1. Zr8NO2, (10-10) film, about 12 Å thick (on the ordered crystal's own axes), with C for the outermost O: HSE06 density of states N(E) averaged over approximately EF ± 0.2 eV 0.457 states/eV per atom
2. Sr3Au2Sn2 (C2/m, No. 12), point defect Au_{Sn}^{×}, vs. pure elements, 28 atoms/cell: PET-OMat-S (machine-learned potential) energy of formation -0.01 eV
3. Mn2ZrGe2 (100) surface (I4/mmm, No. 139), 7.5 Å slab: LDA density of states N(E) averaged over approximately EF ± 0.2 eV 1.063 states/eV per atom, spin polarization around the Fermi energy -16.51 %, largest local magnetic moment (spin contribution) 4.018 μ_B
4. Sn3Pt2S10 (C2/m), sheet, 1 layer: HISS calculated direct band gap 2.939 eV, hole effective mass (harmonic mean over directions) 0.586 m₀